SnGe2O5 (P-1) by HSE06 -> calculated E_gap 3.12 eV